DFT-PBEsol gives InScN2 (No. 156) a formation energy of -0.90 eV per atom.

PET-MAD-S 1.6 (machine-learned potential) predicts that PtMo2Nb (No. 131) has a formation energy of -0.23 eV per atom.

PET-OMAD-S (machine-learned potential) gives Heusler InCu2Y (No. 225) a formation energy of -0.35 eV per atom.

r2SCAN+SOC predicts that WSiN2 (No. 156) has a formation energy of -0.67 eV per atom.